First-principles data

Calculations on HfZrSi2O8 in Amm2 with r²SCAN yield a volume of 11 Å³/atom.
Calculations on MgGe2ZrO5 in P3m1, no. 156 (+1.5% biaxial strain in the (0001) plane) with rVV10 yield a calculated smallest direct gap of 1.168 eV.